* MgZnF4 (space group Cmmm), In substituting for Zn, 1 in 4: PW91 (remark: doubtful: the moment doesn't fit the electron count, so bands are partly filled on this k-mesh) total magnetic moment per cell 0.531 μ_B, maximum atom-resolved spin moment 0.170 μ_B
* rhombohedral BiFeO₃, neutral O self-interstitial, calculated in a cell of 30 atoms: PBE total magnetic moment per cell 0.000 μ_B, maximum atom-resolved spin moment 3.497 μ_B
* Zr₃N₄ (space group I4̄3d), neutral Zr vacancy, calculated in a cell of 28 atoms: PBEsol total magnetic moment per cell 4.001 μ_B, maximum atom-resolved spin moment 0.332 μ_B
* BiSb₃Se₃Te₃ (space group Cm), Cl replacing Se (next to 6 Sb), on 1 of 9 sublattice sites: HSEsol (remark: doubtful) total magnetic moment per cell 0.499 μ_B, maximum atom-resolved spin moment 0.044 μ_B
* In₃GaTeSe₃ (space group P3m1), I replacing Se (site 1 of 3), on 1 of 12 sublattice sites: r²SCAN+D3(BJ) (remark: doubtful) total magnetic moment per cell 0.108 μ_B, maximum atom-resolved spin moment 0.008 μ_B
* SnSi3C4 (space group P3m1), Bi substituting for Sn, 1 in 4: HSE06 (remark: doubtful) total magnetic moment per cell 0.500 μ_B, maximum atom-resolved spin moment 0.136 μ_B
* CrO₃ (space group Ama2), vanadium replacing Cr, x_V = 12.5%: PBE+D3(BJ) total magnetic moment per cell 1.003 μ_B, maximum atom-resolved spin moment 0.533 μ_B
* Hf₂ZrS₆ (space group P3̄m1), As replacing S (site 2 of 3), on 1 of 24 sublattice sites: LDA (remark: doubtful) total magnetic moment per cell 0.477 μ_B, maximum atom-resolved spin moment 0.103 μ_B
* Al₅GaN₆ (space group P31m), C replacing N (site 3 of 3), x_C = 16.7%: PBE total magnetic moment per cell 0.999 μ_B, maximum atom-resolved spin moment 0.178 μ_B
* NbV₂MoO₆ (space group R3), Zr replacing Nb, on 1 of 4 sublattice sites: PBEsol (remark: doubtful) total magnetic moment per cell 10.93 μ_B, maximum atom-resolved spin moment 1.681 μ_B
* HfO2 (space group P42/nmc), La substituting for Hf, under +0.75% of biaxial strain in the (001) plane, 1 in 8: PBE total magnetic moment per cell 1 μ_B, maximum atom-resolved spin moment 0.098 μ_B
* KBr (space group R3̄m), S replacing Br, -2.4% (111) epitaxial strain, dopant fraction 1/16: PBE total magnetic moment per cell 1 μ_B, maximum atom-resolved spin moment 0.434 μ_B
* MgHfSi2O7 (space group C2), Ga substituting for Si, 1 in 6: PBEsol total magnetic moment per cell 0.998 μ_B, maximum atom-resolved spin moment 0.135 μ_B
* ZrO2 (space group P42/nmc), Ta substituting for Zr, 25% Ta: PBE total magnetic moment per cell 0.952 μ_B
* Li₆SbBi (space group R3̄m), neutral Li vacancy (next to 1 Bi, 10 Li and 3 Sb), biaxial ε_∥ = -0.5% in (0001) ({111} in cubic indices), 32 atoms/cell: PBEsol (remark: doubtful) total magnetic moment per cell 0.202 μ_B, maximum atom-resolved spin moment 0.017 μ_B
* RbNaHI (space group P4mm), Te substituting for I, 12.5% Te: PBE total magnetic moment per cell 1 μ_B, maximum atom-resolved spin moment 0.278 μ_B
* ZnCo₂S₄ (space group I4₁/amd), P replacing S, on 1 of 16 sublattice sites: RPBE (remark: doubtful: the moment doesn't fit the electron count, so bands are partly filled on this k-mesh) total magnetic moment per cell 0.655 μ_B, maximum atom-resolved spin moment 0.088 μ_B
* BeZn₃O₄ (space group I4̄2m), neutral Zn vacancy (site 1 of 2), calculated in a cell of 32 atoms: BLYP total magnetic moment per cell 1.997 μ_B, maximum atom-resolved spin moment 0.362 μ_B
* AlB2P3 (space group Cmc21), Hg substituting for Al, 1 in 12: HSE06 (remark: doubtful) total magnetic moment per cell 1 μ_B
* InAlN₂ (space group P3m1), neutral Al vacancy, +1.6% biaxial epitaxial strain on (0001) (ordered-phase indexing), 36-atom simulation cell: PBEsol total magnetic moment per cell 2.96 μ_B
* scheelite-type BaWO4 (space group I41/a), neutral Cu interstitial, 24-atom cell: PBE (remark: doubtful) total magnetic moment per cell 0.987 μ_B
* ScInN₂ (space group P4/mmm), neutral Sc vacancy, calculated in a cell of 32 atoms: HSE06 (remark: doubtful) total magnetic moment per cell 1.004 μ_B
* MnFe₃ (space group Pm3̄m), neutral C at an interstitial site, calculated in a cell of 32 atoms: PBEsol (remark: doubtful) total magnetic moment per cell 0.002 μ_B
* MgZnRh4O8 (space group F-43m), neutral Rh vacancy, 28-atom cell: PBE total magnetic moment per cell 0.917 μ_B, maximum atom-resolved spin moment 0.178 μ_B